At the r2SCAN+rVV10//rev-vdW-DF2 level, the reaction SiCH3* → CH3* + Si* on Si-terminated TaSi2(10-12) precovered with 11.8 Si per nm² (1.53 nm² cell) (remark: the same calculation in rev-vdW-DF2 missed its lab check on clean surfaces' barriers; the surface itself rearranges; the barrier may be too high, as the path starts above the reactants' lowest state) shows an activation energy from the adsorbed reactant of 1.97 eV and a reverse barrier referenced to the products adsorbed separately of 2.36 eV.
At the RPBE on r2SCAN+rVV10 geometries level, a ferroelectric o-phase (Pca21) Hf0.5Zr0.5O2 (001) layer between two grounded Ta-terminated TaN (111) contacts (8 cation planes thick, ordered alloy, rock-salt TaN strained to fit the film, abrupt single-domain model, polarization counted from cubic fluorite, with 1/2 O added and 1/2 H added for each outermost cation at its top interface) (remark: not checked against measurements; an electrode reconstructed; a band edge may be pinned at the Fermi level; such voltages were far off in lab checks, mostly with the wrong sign) shows a built-in bias Vbi (TE minus BE electron barrier, D = 0) of -0.45 V.
At the r2SCAN on HSE06 geometries level, a substitutional N impurity at the O site paired with a substitutional N impurity at the O site in θ-Al2O3 (C2/m) (charge +1, spin 1/2, on the O site with 3 Al at a mean 1.79 Å and the O site with 3 Al at a mean 1.79 Å, about C2h symmetry, nucleus: N with 1 N at 1.39 Å and 3 Al at 1.99 to 2.04 Å, part of the defect and with the most spin, mean of 2 alike) (remark: this charge is never the stable one) shows an e²Qq/h (¹⁴N) of -4.64 MHz and a local spin population from Voronoi analysis of 0.386 electrons.
At the PBEsol on HSE06 geometries level, a substitutional Ba impurity at the Hf site paired with a substitutional Ta impurity at the Hf site in monoclinic HfO2 (charge -2, spin 1/2, about C1 symmetry, nucleus: Hf with 7 O at 2.05 to 2.25 Å, 3.49 Å from the atom with the most spin) shows a local spin population from Voronoi analysis of 0.009 electrons.
At the r²SCAN level, a substitutional Ti impurity at the Ga site paired with a H interstitial defect in beta-Ga2O3 (6-coordinate Ga site, mean Ga–O bond length 2.00 Å, spin-only moments 0 μB (charge +2) and 1 μB (charge +1), charge +1 in a higher-lying local minimum) (remark: the pair isn't bound at some charges; the host also self-traps holes; such barriers missed their lab check, and real ones can be far lower) shows a classical hole capture barrier at charge +1 from the configuration coordinate diagram of 0.81 eV.
At the RPBE//rev-vdW-DF2 level, cyclo[CCH2CHCHCHCH2CH2CH]* → cyclo[CCHCH2CH2CHCHCHCH]* + H* on Al/Cu-terminated θ-CuAl2(101) (remark: not checked against measurements) shows a reaction energy for separately adsorbed reactants and products of 0.29 eV.
At the LAK on r2SCAN geometries level, an O atom (bonded to 1 Ga and 2 Zn; 3.20 Å from the defect) at interstitial H (charge -1; as a hydroxyl; nearest metals Zn at 2.3 Å, Zn at 2.5 Å, Zn at 2.8 Å, Zn at 3.0 Å and Zn at 3.4 Å) in amorphous Ga-Zn oxide (Ga:Zn = 1:5) (remark: such values missed their lab check; a learned potential made the glass; metals trap two of the electrons, and in HSE06 such forms are almost never as stable as charge +1; includes a lasting rearrangement of the glass) shows a C_Q(¹⁷O) of 4.37 MHz.
According to PBE0-D3(BJ)/SMD//B3LYP-D4 with 12 explicit outer waters, the reaction [Ru(C2H3N3)(H2O)5]²⁺ + C2H3N3 ⇌ [Ru(C2H3N3)2(H2O)4]²⁺ + H2O in aqueous solution (ligand, in any protonation state: 1,2,4-triazole) (remark: the same calculation in ωB97M-V/SMD missed its lab check; the method's mean absolute error on like measurements is 3.3 log units) has a log10 of the stability constant at 25 °C of 9.4.
According to r2SCAN ΔSCF on r2SCAN+rVV10 geometries, a Ru atom (in C7H9Ru; bonded to 5 C, and to 3 Ru of the surface) of the adsorbed product of the step Ru(EtCp)2 → Ru(EtCp)* + EtCp* on bare Ru(0001) slab (adsorbed at a surface density of 0.99 × 10¹⁴ per cm²) (remark: its lab check passed, but had no case like this; the product may have lower forms; less sure for a transition metal in a compound) has a Ru 3d5/2 core-level binding energy relative to EF (calibrated against one experimental peak) of 279.77 eV, a ΔBE(Ru 3d5/2) vs. the substrate peak of -0.22 eV, a Ru 3d5/2 BE shift from the substrate line (initial-state part only) of -0.23 eV and a screening component of the substrate-referenced ruthenium 3d5/2 binding-energy shift of 0.01 eV.
At the r2SCAN on HSE06 geometries level, a substitutional Cr impurity at the Ti site in anatase (TiO2) (charge 0, spin 1, about C2v symmetry, nucleus: O with 1 Cr at 1.77 Å and 2 Ti at 2.04 Å, 1.77 Å from the atom with the most spin) (remark: in a test radical the isotropic part was over 25% off the all-electron value) shows a ¹⁷O isotropic hyperfine coupling constant of 6.36 MHz and an A_dip(¹⁷O) (A∥ = A_iso + 2A_dip) of 7.03 MHz.
At the RPBE on rescaled r2SCAN geometries level, a free-standing 0.47 nm thick (110) film of TaN (Fm-3m) (3 atomic layers, 300 K, current along [1-10]) (remark: not checked against measurements; functionals differ widely on its moments) shows a Sharvin conductance per unit width of 7.51 G₀/nm, an area-normalized ballistic conductance of 1.24 ×10¹⁵ S/m², a ballistic conductance per unit area relative to bulk of 0.765 and a conductivity normalised by its bulk value at the same constant τ of 0.514.
At the HSE level, defect complex of Sn_Ga and H near the interface of amorphous HfO2 on amorphous InGaZnO4 (z = 1.2 Å into amorphous InGaZnO4, with z = 0 at interface 1) (remark: one site in one model; shallow levels aren't counted; includes a wider rearrangement of the stack) shows a stable defect charge from VBM to CBM of amorphous InGaZnO4 of 2 e.
At the PBE0-D3(BJ)//ωB97X-D3(BJ) level, the gas-phase reaction MoCp2 + cyclo[NHSiH2NHSiH2] → MoH(cyclo[NSiH2NHSiH2])Cp2 (second reactant: a molecular model of a silazane ring of two Si; surface modeled: silicon nitride) (remark: not checked against measurements; a structure keeps a stray imaginary mode) shows a Δ‡H at 298 K (triplet PES, referenced to separated reactants) of 123.9 kJ mol⁻¹.
At the r2SCAN+rVV10 level, the etch step *OH + *OH → *O + H2O(g) (H2O forming from OH and a neighbouring OH; once the site has reacted with 2 HCl) on bare monoclinic ZrO2(001) (1.07 nm² cell) (remark: not checked against measurements; the initial surface may have a lower form; the product is barely a minimum; the surface is metastable, as it has a lower form) shows a reaction energy to the adsorbed final state, before desorption of 1.25 eV.
At the r2SCAN on r2SCAN+rVV10 geometries level, a C atom (in C7H9; bonded to H and 2 C; C-C 1.39 to 1.44 Å) of the adsorbed product of the step Ru(EtCp)2 → Ru(EtCp)* + EtCp* on p(2×2)-O/Ir(111) (0.25 ML, fcc hollow) (adsorbed at a surface density of 0.98 × 10¹⁴ per cm²) (remark: the product may have lower forms) shows a net Bader charge of the carbon atom in the ground state of -0.18 e, a Bader charge of C with the core hole (hole charge included) of -1.24 e and an extra electrons in the adsorbate's Bader volumes with the core hole relative to the ground state (overestimate of charge transfer) of 0.93.
At the LAK on r2SCAN geometries level, an O atom (bonded to 1 In and 2 Ga; 2.73 Å from the defect) at an O vacancy holding one H (charge +1; as H on metal; the missing O was bonded to 3 Ga; nearest metals Ga at 1.8 Å, Ga at 2.0 Å, Ga at 2.5 Å, Ga at 3.4 Å and In at 3.6 Å) in In-Ga-Zn oxide (amorphous, 1:4:1 metal atomic ratio) (remark: such values missed their lab check; a learned potential made the glass) shows a C_Q(¹⁷O) of 3.98 MHz.
At the TASK on r2SCAN geometries level, O-site-doped In2O3 (Ia-3) with [Cl]/([Cl] + [O]) = 1.04% (4.8×10²⁰ cm⁻³) (periodically repeated neutral dopants, lattice constants fixed at the undoped r2SCAN values, no SOC) (remark: not checked against measurements) shows an electron Fermi energy (EF − Ec) from the unperturbed host band structure at the same carrier concentration of 0.758 eV and a rigid-band DOS at EF of the host at the same n-type carrier concentration of 1.1e+21 per eV per cm³.
According to rev-vdW-DF2, the reaction O2* → 2 O* on Si-terminated HfSi(210) (axes b < c < a) (remark: not checked against measurements) has a reaction energy for separately adsorbed reactants and products of -5.53 eV.
According to r2SCAN-D4/SMD//B3LYP-D4 with 12 explicit outer waters, the complex formation equilibrium [Mo(H2O)6]³⁺ + C4H4O6²⁻ ⇄ [Mo(C4H4O6)(H2O)3]⁺ + 3 H2O in aqueous medium (ligand, in any protonation state: L-tartrate) (remark: the same calculation in ωB97M-V/SMD missed its lab check; the method's mean absolute error on like measurements is 2.9 log units) has a log10 of the stability constant at 25 °C of 9.9.
According to harmonic transition-state theory on RPBE//rev-vdW-DF2, the reaction Co(tmeda)Cl2* → CoCl2* + tmeda* on Si-terminated CoSi2(111) precovered with 2.7 N(CH3)2 per nm² (1.49 nm² cell, tmeda: tetramethylethylenediamine) (remark: a bond is so stretched that an adsorbate may be little more than its pieces; includes a transfer of charge that depends on the cell, and is probably overstated; DFT didn't follow the whole path; may be too fast, as any rise to the separated fragments isn't counted; further bonds break past the saddle; the reactant is unbound in this method, so this means little) has a log10 k_fwd (s⁻¹) at 200 °C of 13.0, a log10 k_fwd (s⁻¹) at 300 °C of 13.1 and a log10 k_fwd (s⁻¹) at 400 °C of 13.1.
At the HSE level, a substitutional Mn impurity at the Ga site paired with a N-site vacancy in wurtzite GaN (spin magnetic moments of 4 and 3 μB in charge states +3 and +2, respectively) (remark: such energies were too low in their lab check) shows a vertical emission energy for radiative capture of an electron by the defect in charge state +3 of 2.01 eV and a vertical photoionisation energy for hole release from charge state +3 of 1.20 eV.
At the r²SCAN level, SiC (F-43m) (under uniaxial strain perpendicular to (111), in-plane lattice parameters fixed) (remark: not checked against measurements) shows an ideal strength under uniaxial strain (first maximum of the true stress) of 47.7 GPa, an ε_eng at peak tensile stress of 15 % and an ideal strength σ_max normalised to the longitudinal elastic modulus of 0.083.
At the rev-vdW-DF2 level, the band of the Si-O stretch of OH bonded to Si (mixed with the motion of the slab's own bonds; bend of OH bonded to Si; the higher in wavenumber of 2 such; 4 modes per cell) at the reacting site after the step Zn-O-H* + HfCl4 → Zn-O-HfCl3* + HCl (earlier: ZnMe2 binds at O-H and loses Me as CH4, then H2O replaces the grafted group's Me with OH, releasing CH4) on α-cristobalite SiO2(101) with 4.9 single silanols per nm² (1.6 nm² cell) (remark: not checked against measurements; the product may have lower forms) shows an infrared intensity per cell for polarization perpendicular to the surface of 44 km/mol.
According to GGA-PBEsol, the band of the O-H stretch of hydrogen-bonded OH bonded to Hf and two La (one mode per cell) at the reacting site after the step O-H* + HfCl4 → O-HfCl3* + HCl on hydroxyl-covered (0001) facet of hexagonal-phase La2O3 (10.0 OH/nm²) (computational cell 1.2 nm² in area) (remark: not checked against measurements; one of several forms of this termination; the product may have lower forms) has an infrared intensity per cell for polarization perpendicular to the surface of 3.0 km/mol.